P42/mnm IrO2(100) on Fm-3m BaF2(110)
functional: r²SCAN+rVV10 with HSE06 band edges
remark: this method failed a lab check: a barrier's change between two metals on one substrate
electron barrier: 3.18 eV
hole barrier: 5.66 eV

NaBr(100) deposited on Ba2ZrO4(001), fit 2
functional: r²SCAN+rVV10 with HSE06 band edges
valence offset (film less substrate): -1.66 eV
conduction offset (film less substrate): -0.935 eV